Calculated properties

| Compound | Symmetry | Case | Functional | Remark | Result |
|---|---|---|---|---|---|
| Fe6CoSi | R3m, #160 | - | r2SCAN+rVV10 | - | density 7.80 g/cm³; E_compound − E_competing phases 13 meV/atom; E_coh per atom 5.09 eV per atom; D(E_F) 0.55 per eV per atom |
| Eu7Er8VTe16 | R-3m, #166 | - | r2SCAN+rVV10 | - | bulk modulus K 53 GPa |
| LaPt2Si2 | P4/nmm, #129 | - | r2SCAN+rVV10 | - | volume per atom 18.1 Å³/atom |
| monoclinic ZrO2 | P2_1/c, #14 | calcium dopant on a zirconium site | the study of a defect (r2SCAN, along one configuration coordinate) | - | FWHM of the defect emission band at 300 K 0.74 eV; Huang-Rhys factor of the defect 21.2 |
| KCu2Ga3 | Cmcm | - | r²SCAN | - | shear modulus G 34 GPa; Young modulus 88 GPa |
| cubic perovskite PbZrO3 | - | - | r²SCAN | - | total magnetic moment per atom 0.00 μB per atom |
| Zr2TiAl3 | P4/mmm, #123 | (103) facet, slab: large | r²SCAN | - | E_ad of F using r²SCAN -2.642 eV |
| WSi31 | Cm, #8 | - | r²SCAN | - | density 2.69 g/cm³; E_compound − E_competing phases 156 meV/atom; E_coh per atom 4.65 eV per atom |
| Ni4SnGe3 | P2_1/m, #11 | (102) facet, no spin | r²SCAN | - | γ_surf 1.32 J/m² |
| Sr5Sn2Bi | I4/mcm, #140 | - | r²SCAN | the magnetic order is undecided | total magnetic moment per atom 0.12 μB per atom |
| CdZr(AsO4)2 | I-4m2 | - | r²SCAN | - | total magnetic moment per atom 0.00 μB per atom |
| Mo3Co3C | Fd-3m | - | r²SCAN | - | heat of formation 0.00 eV per atom |